Simulation summary

When bcc W(100) under a thin melt-quenched Ta layer (layer of 30 atoms per nm², mean of 2 samples, 161 Å² surface cell) is calculated with DFT-r2SCAN (remark: a learned potential made the layer; the bare face reconstructs in this cell; the samples are probably one ordered structure), the mean W-Ta bond length between added atoms and substrate is 2.97 Å.